Computed values

r2SCAN+rVV10 run on SnGeO2 [P4/nmm], Al substituting for Sn, 1 in 8 finished: total spin moment per cell = 1 μB, maximum site-projected spin moment = 0.083 μB
TM run on intermetallic PdAuIn2 [#225], (110) facet, 4.7 Å film (remark: doubtful: it includes the strain energy of another functional's geometry) finished: surface energy γ = 0.93 J/m²
PBEsol run on Mg5AgZn2 [I4/mcm] finished: mean density of states in a window of roughly ±0.4 eV centred on EF = 0.310 states/eV per atom, Hill-averaged shear modulus GH = 26.42 GPa, Young's modulus (Voigt–Reuss–Hill average) = 67.54 GPa, elastic stiffness coefficient c11 = 92.72 GPa, elastic stiffness coefficient c12 = 27.83 GPa, elastic stiffness coefficient c13 = 39.42 GPa
r2SCAN-L run on calcium tin telluride (Ca2SnTe3) [#71] (remark: doubtful: it includes the strain energy of another functional's geometry) finished: heat of formation = -1.30 eV per atom
rVV10 run on W2Ta2S3Se5 [#156], neutral vacancy on the S sublattice (VS) (site 2 of 3), 36-atom cell, from the pure elements finished: formation energy E_f = 3.70 eV
HSE12 run on intermetallic BaMn2Bi2 [#139], (100) facet, 6.8 Å film (remark: not the ground state) finished: magnetization M = 1.73 μB/atom
r2SCAN run on SrRu2Ge2 [I4/mmm], (100) surface, 4.3 Å film finished: mean density of states in a window of roughly ±0.2 eV centred on EF = 0.941 states/eV per atom
HISS run on LaSeO3F [P21/m], (001) surface, 20.1 Å film finished: calculated direct band gap = 6.187 eV
PBEsol+D3 run on Ga2In3P4Sb [#160] (remark: doubtful: it includes the strain energy of another functional's geometry) finished: heat of formation = -0.16 eV per atom
r2SCAN run on intermetallic SrPt2Cd4 [#136], neutral vacancy on the Sr sublattice (VSr), 28-atom cell finished: average nearest-neighbor outward relaxation at the defect site = -0.006 Å, largest displacement of a host atom = 0.107 Å
PBEsol+DMFT run on intermetallic Sc2Fe3Ir [#166], neutral Sc on the Ir site (ScIr), 24-atom cell finished: long-time d-shell moment in the paramagnet (maximum over sites) = 1.357 μB, max. instantaneous d moment = 2.181 μB
SevenNet-l3i5 (machine-learned potential) run on Ti2SiMoC4 [#156], N on the C site (NC) (next to 1 Si and 3 Ti), 1 in 16 finished: ΔE_sub = -3.04 eV
GAM run on intermetallic Ni2AgAl3 [#156], (11-20) facet, 6.9 Å film finished: calculated VBM–CBM gap = 0.00 eV
HSE06 run on barium aluminum tin hydride (BaAlSnH), thin film exposing the (11-20) face, about 11 Å thick (on the ordered crystal's own axes), with Cl for the outermost H finished: calculated VBM–CBM gap = 0.84 eV
PBEsol run on Mo6CoAg [Pm-3], neutral Co-on-Ag antisite, 32-atom cell finished: average nearest-neighbor outward relaxation at the defect site = -0.061 Å, largest displacement of a host atom = 0.062 Å
r2SCAN+SOC run on AlSiTe [R-3m], sheet, 2 layers finished: electron affinity = 3.37 eV
PET-OMAD-S (machine-learned potential) run on BaIn2As2 [P2/m], Se substituting for As (site 2 of 4), 1 in 16 finished: ΔE_sub = -0.62 eV
r2SCAN run on CaMnRuSi2 [I-4m2], (100) surface, 6.0 Å film finished: vacuum work function = 3.98 eV
r2SCAN+D3(BJ) run on NaH [Fm-3m], (001) surface, 11.9 Å film finished: electron affinity = 0.58 eV
HSE03 run on Ba6Pt2Au [P-31m], neutral Au-on-Pt antisite, 27-atom cell finished: mean density of states in a window of roughly ±0.4 eV centred on EF = 0.657 states/eV per atom
r2SCAN run on InGa6As4Sb3 [P1], neutral As vacancy (site 1 of 4), 28-atom cell, from the pure elements (remark: doubtful) finished: formation energy E_f = 3.30 eV
HSE06 run on Mg5Se4Te [I4/m] finished: calculated VBM–CBM gap = 2.24 eV
r2SCAN run on intermetallic Cu5GaAl2 [#139], (100) facet, 10.5 Å film finished: surface energy γ = 1.19 J/m²
HISS+SOC run on PBr5 [#57] finished: calculated direct band gap = 3.075 eV